Calculated properties

Within GGA-PBEsol, chromium at the iron position in CaFeNiSi2 (I-4m2) (on 1 of 5 sublattice sites) is found to have a density of electronic states g(E) within roughly 0.4 eV on either side of the Fermi level of 0.568 states/eV per atom, a spin polarisation near the Fermi level of 0.48 %, a total magnetization of the cell of 1.523 μB and a largest local magnetic moment (spin contribution) of 1.626 μB.
The (1 1 0) face of CaMgAu2 (P4/mmm) (film 12.1 angstroms in thickness) was studied in r²SCAN+SOC (remark: doubtful: it includes the strain energy of another functional's geometry), where its surface formation energy equals 0.78 J/m2.
Within optPBE-vdW, Ge substituting for Al in Rh3Al (I4/mmm) (1 in 8) (remark: doubtful: it includes the strain energy of another functional's geometry) is found to have a ΔE_sub of 1.12 eV.
The (10-10) face of Ca3IrIn3Ge2 (P-62m) (film 6.3 angstroms in thickness) was studied in GGA-PBEsol, where its calculated E_gap equals 0.00 eV.
The (1 0 0) face of CaAu2Si2 (I4/mmm) (film 8.6 angstroms in thickness) was studied in TM (remark: doubtful: it includes the strain energy of another functional's geometry), where its surface formation energy equals 1.16 J/m2.
Within GGA-PBEsol, Mg4RhAu2Ag (R-3m) is found to have a density of electronic states g(E) within roughly 0.4 eV on either side of the Fermi level of 0.328 states/eV per atom.
Within TM, the (0 1 0) face of Ni3CuSn3 (Cm) (film 10.1 angstroms in thickness) is found to have a work function Φ of 4.53 eV.
Within TASK, the (11-20) face of SrPdF6 (R-3m) (film 14.5 angstroms in thickness) is found to have an IP of 8.76 eV.
Cd2HgZn5S8 (P1) was studied in DFT-LDA, where its calculated maximum bandgap in the neighbourhood of the Fermi energy equals 1.277 eV and its calculated occupied-unoccupied gap equals 1.277 eV.
Within r²SCAN, Pb3Hg3SeTe4S (Cm) is found to have a hole effective mass mh* harmonically averaged over directions of 0.508 m_e and a mixing enthalpy with respect to Cm Pb3Hg3SeTe5 and Cm Pb3Hg3SeS5 of 22.23 meV atom⁻¹.
Scandium at the tungsten position in ε-W2C (on 1 of 18 sublattice sites) was studied in DFT-LDA (remark: doubtful: it includes the strain energy of another functional's geometry), where its ΔE_sub equals -1.57 eV.
The (10-11) face of YFe6Si6 (P6/mmm) (film 3.7 angstroms in thickness) was studied in r²SCAN+rVV10, where its magnetization M equals 1.20 μB/atom.
Within DFT-LDA, a (001) thin film of Ta2W (~10 Å thick, outermost Ta replaced by Nb) is found to have a work function Φ of 4.05 eV.
Cadmium at the indium position in BaAuIn2Ge (I4mm) (on 1 of 10 sublattice sites) was studied in r²SCAN, where its length of lattice vector a equals 4.685 Å, its lattice constant c equals 11.79 Å, its average distance from the impurity site to the 4 nearest atoms equals 2.890 Å and its change in average atomic volume equals -0.398 %.
Neutral antisite palladium on the iridium sublattice in IrPt4Pd3 (C2/m) (32-site supercell, all Δμ = 0 relative to the elemental phases) was studied in GGA-PBEsol, where its ΔEf equals -0.38 eV.
Within r²SCAN+D3(BJ)-ATM, a neutral oxygen interstitial in Na2AcBiSe4 (P2/m) (32-atom supercell) is found to have a calculated maximum bandgap in the neighbourhood of the Fermi energy of 1.719 eV and a calculated occupied-unoccupied gap of 1.719 eV.
A neutral nitrogen interstitial in Sc2ZrGaN (P4/mmm) (40-atom supercell) was studied in OFR2, where its density of electronic states g(E) within roughly 0.4 eV on either side of the Fermi level equals 0.492 states/eV per atom.
Within optPBE-vdW, La6Cu3Zn10In2Ga9 (P2) (long dopant–dopant distance) (remark: doubtful: it includes the strain energy of another functional's geometry) is found to have a binding energy Eb of the defect pair (negative for attraction) of 0.146 eV.
The (0 0 1) face of Pt6Ni5P (Immm) (film 11.5 angstroms in thickness) was studied in r²SCAN, where its surface formation energy equals 2.03 J/m2.
A neutral vacancy on the indium sublattice in InGa3P3Sb (Pmm2) (32-atom supercell) was studied in r²SCAN, where its mean outward relaxation of the nearest neighbours around the defect equals -0.303 Å and its maximum change in position of a host atom equals 0.541 Å.
Within r²SCAN, platinum at the aluminum position in rhombohedral perovskite BiAlO3 (on 1 of 8 sublattice sites) is found to have a total magnetization of the cell of 1 μB and a largest local magnetic moment (spin contribution) of 0.614 μB.
Within PET-MAD-S 1.6 (machine-learned potential), gallium at the aluminum position in CaCu2AlS4 (I-42m) (on 1 of 4 sublattice sites) is found to have a ΔE_sub of 1.04 eV.
The (1 0 0) face of NbIr (Pmma) (film 6.8 angstroms in thickness) was studied in TM, where its work function Φ equals 4.64 eV.
Within HSE, a two-dimensional structure of Sb2Te3 is found to have a conduction band minimum below the vacuum level of 4.14 eV.
Within GGA-PBEsol, K2MoOF5 (I4mm) is found to have a magnetization M of 0.11 μB/atom.
BaSr3Po4 (Pm-3m) was studied in r²SCAN, where its aggregate shear-wave velocity VS equals 1.746 km s⁻¹ and its θD^el equals 165.8 K.
Rhodium at the cobalt position in SrCo2PAs (I4mm) (on 1 of 10 sublattice sites) was studied in PET-OMat-S (machine-learned potential), where its ΔE_sub equals -0.28 eV.
Within PET-MAD-S 1.6 (machine-learned potential), MgPb2S3 (P-3m1) is found to have a wavenumber of the lowest-lying optical phonon at the Brillouin zone centre (negative if imaginary) of 45.10 1/cm.
Neutral antisite nitrogen on the aluminum sublattice in AlBN2 (P3m1) (36-site supercell, all Δμ = 0 relative to the elemental phases) was studied in PBEsol+D3(BJ) (remark: doubtful: it includes the strain energy of another functional's geometry), where its ΔEf equals 6.28 eV.
The (1 1 0) face of CaPdBi (F-43m) (film 4.7 angstroms in thickness) was studied in GGA-PBEsol, where its surface formation energy equals 0.74 J/m2.
The (11-20) face of LaIrGe (P6_3/mmc) (film 6.4 angstroms in thickness) was studied in HSE, where its work function Φ equals 3.45 eV.
Within r²SCAN, a neutral Pb interstitial in RuCoPbO6 (P312) (27-atom cell) is found to have a maximum change in position of a host atom of 0.320 Å.